According to GGA-PBEsol, cubic Mg-Y-Ni compound MgYNi₄ [F-43m] (+2% uniaxial deformation along [110]) has a volume of 13.8 Å³/atom. According to LDA, CHCl3 [P63] (at 3 GPa) has a volume of 15.6 Å³/atom.